DFT results

| formula | space group | theory | formation energy [eV atom⁻¹] |
|---|---|---|---|
| Zr₄SnS₈ | #166 | r²SCAN | -1.59 |